rhombohedral Co3Ru [R-3m, no. 166] ((0001) biaxial strain, ε = -1%) was studied in SevenNet-l3i5 (machine-learned potential), where its cell volume per atom equals 12 Å³/atom.